Simulation summary

compound  case  theory  mean distance from S to 3 Ga neighbours (for the defect's S, 64-site cell, one k-point) [Å]
gallium(III) arsenide  S-vacancy pair (SAs–VGa), q = -2, C3v  RPBE at r²SCAN's lattice  2.389